With optB88-vdW//rev-vdW-DF2, we obtain for Ru(C2H5)Cp(CO)2 adsorbed on Ru(10-15) precovered with 8.9 O per nm² (1.69 nm² cell) (remark: the same calculation in rev-vdW-DF2 missed its lab check on clean surfaces; the layer rearranges into a higher form than its reference, and a lower one may exist; the layer has a lower arrangement that the search missed; the search may have missed a lower arrangement of the layer; it binds differently on the clean surface) a change in adsorption energy relative to the clean surface (positive = weaker binding) of 1.27 eV.